Compound; System; Functional; Remark; Transition level above valence band of monolayer WSe2 (+1/0) [eV]
vacant O site near the amorphous Al₂O₃/monolayer WSe₂ interface; 1.7 Å into the amorphous Al2O3 from interface 1; r2SCAN+rVV10; "one site in one model; one charge is only metastable; the same calculation in HSE06 missed its lab check"; -0.11